First-principles data

As measured, PbTe (rock salt, Fm-3m) has a band gap of 0.31 eV (300 K). At the LDA level, PbTe in P63/mmc (remark: doubtful: the gap is so narrow that the bands may be crossed or inverted) shows a computed band gap of 0.05 eV.

At the EAM (force field) level, Co2AgAl4 in R3m (remark: doubtful: it relaxed to a cell whose proportions differ from the given one's by over 8%) shows a shear modulus (Hill average) of 41.95 GPa, a Young's modulus (Hill average) of 110.7 GPa, an elastic constant C11 of 175.5 GPa, an elastic constant C12 of 81.27 GPa, an elastic constant C13 of 65.85 GPa and an elastic constant C33 of 150.0 GPa.

At the r²SCAN+SOC level, a neutral Ti vacancy defect (8-fold site) in Ti5Pt3 in P63/mcm (calculated in a cell of 32 atoms) shows a density of states within about 0.4 eV of the Fermi level of 0.974 states/eV per atom.

According to r2SCAN, SrIn2P2 (11-20) in R-3m (4.1 Å thick layer) has an electron affinity of 2.53 eV.

At the r2SCAN level, the (110) surface of HfAlC2 in P4/mmm (13.5 Å film) shows a density of states within about 0.2 eV of the Fermi level of 0.572 states/eV per atom.

At the PBEsol level, Fe substituting for Al in CuAl2O4 in I41/amd (1 in 8) shows a lattice constant a of 5.712 Å, a lattice constant c of 8.080 Å, a mean distance from the doped site to its 6 nearest neighbours of 1.888 Å and a change in volume per atom of -0.010 %.

According to HSE06, a neutral In vacancy defect (next to 2 In, 6 Ni and 1 Sn) in Ni2InSn in Pmm2 (relative to the pure elements, supercell of 24 atoms) (remark: doubtful: it includes the strain energy of another functional's geometry) has a formation energy of 1.98 eV.

At the r²SCAN+rVV10 level, CrPSe4 in P-1 shows a lattice constant a of 6.192 Å, a lattice constant b of 6.892 Å and a lattice constant c of 7.181 Å.